compound, space group, method, ε_1 at 633 nm, Im(ε) at 633 nm
ZrNbAl, I4/mmm, r²SCAN, 0.46, 18
FeCoRhPt, I-4m2, r²SCAN, -1.8, 31
SrIr3, R-3m, r²SCAN, -8.3, 31
Hf3Ir2Ga3, P-62m, r²SCAN, -0.43, 22
CaCu4Al8, I4/mmm, r²SCAN, -4.7, 39
CaAg4In2Ga, R-3m, r²SCAN, -15, 19
Sc2MgAu6, C2/m, r²SCAN, 1.2, 16
Pd12PtSn3, P4/mmm, r²SCAN, -7.5, 24
Pd12InSn3, P4/mmm, r²SCAN, -11, 32
Cu2Sb, P4/nmm, r²SCAN, 2.9, 12
Sr2IrN, P4/mmm, r2SCAN+rVV10, 0.30, 8.2
Ta3Mo2Rh, Cmmm, r²SCAN, 1.7, 39
Mg5Pt4Ga, P4/mmm, r²SCAN, -20, 16
SrZnAl, Cmce, r²SCAN, -9.4, 5.5
La2Mg3Zn2, C2/m, r²SCAN, -9.8, 24
rock salt indium(II) selenide, -, r²SCAN, 0.87, 0.57
La2Pt4SnSb3, P-4m2, r²SCAN, 3.6, 18
Ru2SnP, Pmmn, r²SCAN, 4.9, 14
InCr4S8, F-43m, r²SCAN, 9.0, 4.2
Fe2Co3, I4/mmm, r²SCAN, -1.9, 16
Ag2GaAl6, Immm, r²SCAN, -31, 27
ScRu, Imma, r²SCAN, 2.4, 24
ScHfRuCu, P4mm, r²SCAN, 1.6, 17
ordered Y2AsTe0.5Se0.5, P2/m, r2SCAN+rVV10, 4.3, 1.9
Ca2PdPt3Si4, P-4m2, r²SCAN, -9.7, 12
LaSc2Mg, P4mm, r²SCAN, -8.4, 17
FeCo8, I4/mmm, r²SCAN, -9.3, 23
Ca6Si2Sb, Immm, r²SCAN, 6.1, 11
La2NiPt3Sb4, P-4m2, r²SCAN, 0.90, 18
HfP2 (hafnium diphosphide), Pnma, r²SCAN, 13, 16
LaMg2Ag3, P4/mmm, r²SCAN, -12, 15
Zr6ZnGa, Pm-3, r²SCAN, -8.6, 25